formula; space group; case; functional; remark; result
step TaBr* → Ta* + Br* on the Al-terminated Al3Ta(110) surface with a Ta precoverage of 17.9 nm⁻²; -; 1.4 nm² cell; harmonic transition-state theory on r2SCAN+rVV10//rev-vdW-DF2; the same calculation in rev-vdW-DF2 missed its lab check on clean surfaces' barriers; "log10 of the forward rate constant in s⁻¹ at 200 °C 11.1; log10 of the forward rate constant in s⁻¹ at 300 °C 11.2; log10 of the forward rate constant in s⁻¹ at 400 °C 11.4; log10 of the reverse rate constant in s⁻¹ at 300 °C, per site at unit coverages 9.4"
thermal ALD of Ni2Al3 on Al-terminated Ni2Al3(10-11) from Ni(dmap)2, then AlH(CH3)2; -; doses: 10 Pa for 2 s then 100 Pa for 10 s, with 5 s purges, dmap: 1-dimethylamino-2-propoxide; a mean-field microkinetic model on RPBE//rev-vdW-DF2 (worse than guessing on published processes); "this model missed its lab check; growth from the precursor alone may be false; the precursor already loosens a ligand as it lands; the model has no sink for the precursor's carbon, so any that stays limits growth; saturation is unsure, as dense layers rebuild the surface; the cycles deposit an excess of the co-reactant's metal, off the film's composition; the co-reactant alone keeps depositing its own metal"; "net growth per cycle of aluminum at a deposition temperature of 100 °C 1100 atoms/nm²; net growth per cycle of nickel at a deposition temperature of 100 °C 4.1 atoms/nm²"
indium gallium zinc oxide; R3m; selenium on the oxygen site (SeO), ordered model, (1 Ga + 3 Zn)-coordinated O site, neutral; r2SCAN + T-matrix; "not checked against measurements; the real, disordered material conducts heat much less well"; frequency of the lowest phonon-scattering resonance, sharp or broad, determined from scattering phase shifts 2.2 THz
Si dangling bond (Si₂Ge back-bonds) near the interface of HfO2/SiO2 with Si0.75Ge0.25(001) strained to the Si lattice; -; 0.4 Å into the Si0.75Ge0.25 from interface 1, the upper (001) face of Si0.75Ge0.25 against SiO2, total charge 0, reaction: Si-H + HF → Si-F + H2; HISS + transition-state theory with a kT/h prefactor; "one path at one site in one model; not checked against measurements"; "decadic logarithm of the ZPVE-corrected rate constant of the reverse reaction in s⁻¹ at 125 °C -20.7; decadic logarithm of the ZPVE-corrected rate constant of the reverse reaction in s⁻¹ at 400 °C -6.8"
amorphous ternary oxide containing indium and zinc in a mole ratio of 2 to 1; -; O atom (neighbours Zn at 2.08 Å (which has 5 O), In at 2.15 Å (6 O), In at 2.20 Å (5 O), In at 2.40 Å (5 O), In at 2.42 Å (6 O)), defect-free, quenched sample 5, 1 eV broadening, energy scale calibrated to ZnO's measured peak; LAK with a full core hole on r2SCAN geometries; "such values missed their lab check; a learned potential made the glass"; "photon energy at which the O K-edge absorption cross section first reaches 0.25 Mb 531.60 eV; center of mass of the O K-edge XAS spectrum between 528 and 548 eV 538.06 eV; location of the 1st of 4 maxima in the O K-edge absorption cross-section 533.1 eV; hν at the 2nd of 4 O K-edge absorption maxima 534.7 eV; O K-edge XAS peak energy E_peak (3rd of 4) 538.9 eV; E_peak (O K-edge XAS, peak 4 of 4) 547.0 eV"
thermal ALD of CoAl on Al/Co-terminated CoAl(110) from CoCp(CO)2, then Al(N(CH3)2)3, then H2; -; doses: 10 Pa for 2 s then 100 Pa for 10 s then 100 Pa for 10 s, with 5 s purges; a mean-field microkinetic model on optB88-vdW//rev-vdW-DF2 (worse than guessing on published processes); "this model missed its lab check; the model has no sink for the precursor's carbon, so any that stays limits growth; no growth of CoAl, with solid AlN favoured; that may be false, as this functional puts deposition too far uphill"; net growth per cycle of aluminum at a deposition temperature of 100 °C 0.00 atoms/nm²
(101) surface of α-cristobalite SiO2 with 4.9 Q³ silanols/nm²; -; band of the O-H stretch of OH bonded to Si and Sn (one mode per cell) at the reacting site before the step Sn-O-H* + HfCl4 → Sn-O-HfCl3* + HCl (earlier: SnCl4 binds at O-H and loses Cl as HCl, then H2O replaces the grafted group's Cl with OH, releasing HCl (three times)), 1.6 nm² cell; PBEsol; not checked against measurements; I_IR per cell (E ⊥ surface) 16 km/mol
the reaction H2* + Cl* → HCl* + H* on Ni/Si-terminated NiSi(111) precovered with 6.9 Cl per nm²; -; 1.16 nm² cell; harmonic transition-state theory on RPBE//rev-vdW-DF2; the layer rearranges into a higher form than its reference, and a lower one may exist; "log10 of the forward rate constant in s⁻¹ at 200 °C, per site at unit coverages -1.7; log10 of the forward rate constant in s⁻¹ at 300 °C, per site at unit coverages 0.3; log10 of the forward rate constant in s⁻¹ at 400 °C, per site at unit coverages 1.6; log10 of the reverse rate constant in s⁻¹ at 300 °C, per site at unit coverages 5.8"
cyclo[CH2CH2CHCHCH2CHCHCH]* → cyclo[CCH2CH2CHCHCHCH2CH]* + H* on Ir(100); -; -; optB88-vdW//rev-vdW-DF2; not checked against measurements; reaction energy relative to isolated adsorbed species, without coadsorbate interactions -0.08 eV
polar orthorhombic (Pca21) Hf0.5Zr0.5O2 with Sc on 12.5% of the cation sites and compensating vacancies on 3.12% of the O sites; -; clamped to the polar phase's (001) plane at +2% biaxial strain, in its own lowest orientation, one quasi-random Hf14Zr14Sc4O62 cell; HSE06 on r2SCAN+rVV10 geometries; not checked against measurements; calculated energy band gap (counting any defect levels) 5.2 eV
alpha-alumina; R-3c; tantalum on the aluminum site (TaAl), charge -1, spin 3/2, about C3 symmetry, nucleus: Al with 6 O at 1.87 to 1.99 Å, 2.69 Å from the atom with the most spin; DD-PBE0 on HSE06 geometries; -; "²⁷Al quadrupolar coupling constant 1.91 MHz; spin density integrated over the atom's Voronoi cell 0.019 electrons"
a Si dangling bond (backed by three Si) near the interface of HfSiO4 on Si(001); -; 0.5 Å into the Si from interface 2, the lower (001) face of Si against HfSiO4, total charge 0, reaction: Si-H → H in one of that atom's back bonds; RPBE + transition-state theory with a kT/h prefactor; "one path at one site in one model; the same calculation in HSE06 missed its lab check"; "lg(k_f/s⁻¹), ZPE-corrected, at 125 °C -5.7; lg(k_f/s⁻¹), ZPE-corrected, at 400 °C 2.1"
aluminum nitride; P63mc; Ti on Al's site at the threading screw (c-type) dislocation, Burgers vector [0001], line along [0001], lowest core structure found, one defect per 10.0 Å of line; HSE06 on r2SCAN geometries; the same calculation in r2SCAN missed its lab check in Si; "segregation energy to the dislocation with E_F at VBM + 1.8 eV, sign chosen so that positive means attraction 1.19 eV; segregation energy to the dislocation with E_F at VBM + 3.94 eV, sign chosen so that positive means attraction 2.63 eV"
4-layer WSe2 vdW stack with AbA/BcB/CaC/AcA interlayer registry; -; sites lettered from the bottom, anions in capitals; rev-vdW-DF2; "not checked against measurements; sensitive to the choice of valence shells"; E_b per interface 22.66 meV/Å^2
amorphous ternary oxide containing indium and zinc in a mole ratio of 1 to 1; -; "O atom (bonded to 2 In and 2 Zn; to 1 In and 2 Zn without the defect; 3.47 Å from the defect) at an O vacancy (charge +2; the missing O was bonded to 2 In and 2 Zn; nearest metals In at 2.2 Å, Zn at 2.3 Å, Zn at 2.5 Å, In at 2.7 Å and Zn at 2.9 Å)"; r²SCAN; "not checked against measurements; a learned potential made the glass; includes a lasting rearrangement of the glass; without the cell's charged background, about 0.2 eV higher per unit of positive charge; with the core hole its sign may differ"; "O 1s BE shift (initial state only) vs. mean O BE of the defect-free film -0.07 eV; initial-state ΔBE(O 1s) vs. the same atom without the defect -0.15 eV"
amorphous Ga-Zn oxide (Ga:Zn = 2:1); -; "Zn atom (bonded to 4 O; 3.68 Å from the defect) at an O vacancy (charge 0; the missing O was bonded to 3 Ga; nearest metals Ga at 1.3 Å, Ga at 1.8 Å, Ga at 2.9 Å, Zn at 3.4 Å and Ga at 3.5 Å)"; LAK on r2SCAN geometries; "such values missed their lab check; a learned potential made the glass; includes a lasting rearrangement of the glass; the sign means little, as η is near 1"; ⁶⁷Zn quadrupolar coupling constant C_Q 26.8 MHz